| compound | method | distance to the nearest Ir atom at the step's foot [Å] | adatom Bader charge at the step's foot [e] | Hirshfeld local magnetic moment magnitude at the bottom of the step [μB] |
|---|---|---|---|---|
| a single Rh adatom at an A step (with a square microfacet) of Ir(111) | r2SCAN+rVV10 | 2.54 | 0.10 | 0.00 |